amorphous SiO2 with 1.4 free OH groups per square nanometre, top Si atom (originally bonded to 4 O) carrying 3 acnac (the surface has 3 H on its O atoms; acnac = 4-iminopent-2-en-2-olate), periodic surface cell, 1.45 nm² in area | r2SCAN+rVV10 (remark: a state is an ion pair, not a neutral adsorbed molecule; a state may be metastable; another Si also takes a fifth neighbour, which the equation doesn't show; crowded by its periodic images; one patch of a glass that a learned potential made; the site is in a strained three-membered ring; the surface is metastable, as it has a lower form) | outward displacement of the Si atom 2.98 angstrom
amorphous In-Ga-Zn oxide (In:Ga:Zn = 1:4:1), Ga atom (bonded to 4 O; 3.19 Å from the defect) at an O vacancy (charge 0; the missing O was bonded to 1 In and 3 Ga; nearest metals Ga at 1.5 Å, Ga at 2.0 Å, Ga at 2.4 Å, In at 2.5 Å and Ga at 3.2 Å) | LAK on r2SCAN geometries (remark: such values missed their lab check; a learned potential made the glass) | ⁷¹Ga QCC (C_Q) 16.7 MHz
H-decorated V_O near the interface between the (001) face of monoclinic HfO2 and amorphous SiO2, within non-crystalline SiO2, 2.0 Å from interface no. 1 | HSE06 (remark: one site in one model) | net spin moment, q = 0 1 μ_B | nearest-neighbor distance of the H atom, to Si, charge state 0 1.446 angstrom | IAO-based partial atomic charge on H at total charge 0 -0.20 e | peak single-atom spin from Hirshfeld population analysis, on Si, in the 0 charge state 0.67 μ_B
AlTiN2 in I41/amd, one P atom captured by the Ti monovacancy, P incorporated from PH3 (releasing H2), 3 N neighbours, one Al_Ti antisite, including vacancy formation, removed Ti referred to elemental Ti | r2SCAN+rVV10 on rescaled r2SCAN geometries (remark: not checked against measurements) | solution energy E_sol excluding zero-point energy 6.25 eV | zero-point-corrected dissolution energy (zero-point term from r²SCAN) 6.08 eV
an O vacancy with added Cl near the interface of HfO2/SiO2 on Si(001), 0.1 Å into the amorphous SiO2 from interface 1, the upper (001) face of Si against SiO2 | TASK (remark: one site in one model; shallow levels aren't counted; the passivant doesn't stay bonded at the defect; its depth differs with its charge) | stable defect charge state q from VBM to CBM of Si -1 e
layered hexagonal (held flat) ZnS with Cd on 8.33% of the cation sites, stress-free, one quasi-random Zn44Cd4S48 cell | r2SCAN+rVV10 (remark: not checked against measurements) | a 3.971 angstrom | unit-cell dimension along the c axis 5.823 angstrom
amorphous In-Ga-Zn-O (In:Ga:Zn = 2:3:1), O atom (bonded to 3 Ga; 2.78 Å from the defect) at an O vacancy (charge 0; the missing O was bonded to 1 In and 2 Ga; nearest metals In at 1.3 Å, Ga at 1.8 Å, Ga at 2.4 Å, In at 3.3 Å and Zn at 3.5 Å) | HSE06 on r2SCAN geometries (remark: such values missed their lab check; a learned potential made the glass) | oxygen-17 quadrupolar coupling C_Q 5.51 MHz
O vacancy with added F near the amorphous Al2O3/amorphous SiO2 interface, within non-crystalline Al2O3, 1.2 Å from interface no. 2 | r²SCAN (remark: one site in one model; not checked against measurements) | binding energy of F relative to a free F atom (positive if bound), charge state +1 before and after binding 6.88 eV | E_b(F) at E_F = E_C of a-Al2O3 (vs. free F atom, E_b > 0 means bound) 3.98 eV